Crystal, Space group, Case, Functional, Calculated lowest direct bandgap [eV], mh* (harmonic average over directions) [m₀]
trigonal NiO4Pt, P-3m1, -3% uniaxial strain along [0001], HSE06 hybrid DFT, 1.571, 2.008